Computed values

compound & case & method & remark & result \\
\hline
gas-phase reaction Lu(OMe)3 → LuH(OMe)2 + HCHO & - & PBE0-D3(BJ) & not checked against measurements & enthalpy of reaction at 298 K 259.9 kJ mol⁻¹; reaction entropy ΔS$_r$ (298 K, 1 bar) 147 J/(mol K) \\
reaction Ni(iPr-amd)2* → Ni(iPr-amd)* + iPr-amd* on Al/Ni-terminated NiAl(110) & iPr-amd: N,N'-diisopropylacetamidinate & harmonic transition-state theory on optB88-vdW//rev-vdW-DF2 & the same calculation in rev-vdW-DF2 missed its lab check on barriers; the barrier may be far too high, as the path may not begin at the reactant's lowest pose; only an estimate, as no saddle converged & log10(k$_f$/s⁻¹) at 200 °C 2.9; log10(k$_f$/s⁻¹) at 300 °C 4.8; log10(k$_f$/s⁻¹) at 400 °C 6.1; log10 of the backward rate constant in site⁻¹ s⁻¹ at 300 °C and unit coverages -8.3; log10 of the reactive sticking probability at 300 °C 0.0 \\